Calculated properties

Neutral antisite S on the Pt sublattice (next to 1 S and 5 Se) in a sheet of ordered PtS0.5Se1.5 (24-atom cell) was studied in DFT-HSE06, where its vertical height h between the lowest and highest atoms equals 2.801 angstrom, its average displacement of first-nearest-neighbor atoms away from the defect site equals 0.051 angstrom and its maximum displacement of a host atom from its unrelaxed position equals 0.153 angstrom.

Neutral antisite Lu on the Rh sublattice (next to 6 Lu and 3 Sn) in LuRhSn (P31m) (27-atom cell, from the pure elements) was studied in DFT-PBEsol, where its E_f equals 2.6 eV.

Within DFT-HSE06, a neutral Li vacancy in LiO (P42/mnm) (32-atom cell, Li-rich) (remark: doubtful: it includes the strain energy of another functional's geometry) is found to have an E_f of 4.0 eV.

Within DFT-PBEsol, the (110) face of SrLa2 (I4/mmm) (13.2 Å film) (remark: doubtful) is found to have an average DOS within approximately ±0.2 eV of the Fermi level of 1.530 states/eV per atom.

The (100) surface of Y2Pd2In (P4/mbm) (7.7 Å film) was studied in r²SCAN+SOC, where its average DOS within approximately ±0.2 eV of the Fermi level equals 0.611 states/eV per atom.

CaPdNi2 (R-3m) was studied in HSE12, where its average DOS within approximately ±0.4 eV of the Fermi level equals 0.244 states/eV per atom, its electron spin polarization in an energy window around EF equals -9.26 % and its largest on-site spin moment equals 0.911 μ_B.

Co4PdNi (Amm2) was studied in AM05, where its net magnetization equals 1.3 μB/atom.

YNiCu (Pmma) was studied in DFT-PBEsol, where its average DOS within approximately ±0.4 eV of the Fermi level equals 0.697 states/eV per atom.

W3GeSi5 (Fmm2) was studied in r²SCAN+rVV10, where its average DOS within approximately ±0.4 eV of the Fermi level equals 0.113 states/eV per atom.

Y substituting for Zr (4-fold site) in ordered Zr0.75Ti0.25O2 (Fmm2) (1 in 6) was studied in DFT-r2SCAN, where its substitution energy equals 2.4 eV.

Neutral antisite Ge on the Si sublattice (site 1 of 4) in ordered Sn0.5Ge0.5Si2N4 (Pm) (28-atom cell) was studied in DFT-r2SCAN, where its average displacement of first-nearest-neighbor atoms away from the defect site equals 0.082 angstrom and its maximum displacement of a host atom from its unrelaxed position equals 0.090 angstrom.

Within MACE-MPA-0 (machine-learned potential), the neutral O vacancy (next to 2 Mg) in MgAc2O4 (I4/mmm) (35-atom cell, from the pure elements) is found to have an E_f of 6.3 eV.

Within DFT-HSE06, a (010)-oriented film of TiRh2 (about 12 Å thick, with Mn for the outermost Ti) is found to have a calculated energy gap of 0.0 eV.

Within DFT-HSE06, the (10-11) face of μ-Ta6Co7 (8.2 Å film) (remark: doubtful: it includes the strain energy of another functional's geometry) is found to have an E_surf of 3.3 J/m².

Zn4As5P3 (P1) was studied in TASK, where its median energy of optical excitations equals 5.153 eV.

Within DFT-r2SCAN, Ga substituting for B in Mg2BeRh5B2 (P4/mbm) (1 in 8) (remark: doubtful: it includes the strain energy of another functional's geometry) is found to have a substitution energy of 1.5 eV.

Ge substituting for Zn in Ba2ZnO3 (C2/c) (1 in 4) was studied in DFT-PBEsol, where its substitution energy equals 0.8 eV.

Within SevenNet-l3i5 (machine-learned potential), vanadium substituting for Ta (site 1 of 4) in Ta15W (Pm-3m) (1 in 30) is found to have a substitution energy of 0.4 eV.

Within HSE06+D3(BJ), a neutral Se vacancy (site 8 of 10) in Ta2Nb2MoSe10 (R3m) (45-atom cell) is found to have an average DOS within approximately ±0.4 eV of the Fermi level of 0.436 states/eV per atom.

A neutral H interstitial in MnFeBr4 (R-3m) (24-atom cell) was studied in r²SCAN+rVV10 (remark: doubtful: the cell, or its vacuum, may be too small for this result), where its average DOS within approximately ±0.4 eV of the Fermi level equals 0.104 states/eV per atom.

Within DFT-HSE06, the (010) face of Sc3GeTe2 (C2/c) (12.0 Å film) is found to have an average DOS within approximately ±0.2 eV of the Fermi level of 0.505 states/eV per atom.

Neutral interstitial Zn in Sr4Zn (I4/mmm) (25-atom cell) was studied in SG4, where its average DOS within approximately ±0.4 eV of the Fermi level equals 1.088 states/eV per atom.

The (010) face of LiTlZnSe2 (C2/m) (6.2 Å film) was studied in DFT (LDA), where its valence band maximum below the vacuum level equals 5.2 eV.

Within BEEF-vdW, the (101) face of Rb2TeBr4I2 (I4/m) (12.7 Å film) is found to have a CBM depth below vacuum of 4.1 eV.